B2FePt3 (space group #42), same cell size and shape as FeNi3B2; r2SCAN-L; net magnetization 0.2 Bohr magnetons per atom
CaGaMgSr (space group #216); AM05; DOS near E_F (about ±0.2 eV) 0.605 states/eV per atom; mean carrier speed at the Fermi energy 5.217 10⁵ m/s
1T-Te2V; rVV10; minimum optical phonon frequency ω_min at the Γ point (imaginary modes negative) 97.94 1/cm
La2MnNZn (space group #123); DFT-HSE06; net magnetization 0.0 Bohr magnetons per atom
Ga2InZn (space group #123); DFT-r2SCAN; density ρ 6.736 g/cm^3; mean nearest-neighbour (NN) spacing 2.951 Å; unit-cell parameter a 4.934 Å; lattice parameter c 3.236 Å; ⟨d⟩ from the Zn site to its 14 NNs 3.145 Å
AgCu2Sn (space group P4mm); r2SCAN-L; ΔH_f 0.1 eV per atom
GeI2Sr4Te (space group #10); DFT-r2SCAN; unit-cell parameter a 8.304 Å; b 4.744 Å; lattice parameter c 8.370 Å; density ρ 4.292 g/cm^3; mean nearest-neighbour (NN) spacing 3.225 Å; cell angle beta (conventional cell) 109.2 °
TaWS4 (space group P-6m2); rVV10 (remark: without LO-TO splitting); highest Γ-point phonon frequency 399 1/cm